DFT results

Formula, Symmetry, Theory, Result
CuNi5In2, Amm2, r2SCAN, mean separation ⟨d⟩ between nickel and its 12 closest neighbors 2.619 Å
NiPtAg4Cu10, Pm, r2SCAN, mean separation ⟨d⟩ between nickel and its 12 closest neighbors 2.676 Å; mean separation ⟨d⟩ between platinum and its 12 closest neighbors 2.693 Å
Ru2AgCuNi2, Pm, PBEsol, mean separation ⟨d⟩ between nickel and its 12 closest neighbors 2.624 Å
Fe3Ni3Pt8In2, Fmm2, r2SCAN, mean separation ⟨d⟩ between nickel and its 12 closest neighbors 2.736 Å